Computed values

oxygen vacancy with incorporated sulfur near the interface between amorphous HfO₂ and the amorphous SiO₂ beneath it, 0.3 Å into the amorphous HfO2 from interface 1 | HISS (remark: one site in one model; the passivant doesn't stay bonded at the defect; includes a wider rearrangement of the stack; an unsure charge correction; the same calculation in HSE06 missed its lab check) | thermodynamic charge-state transition energy (+6/0) measured from the valence band top of amorphous HfO₂: 2.10 eV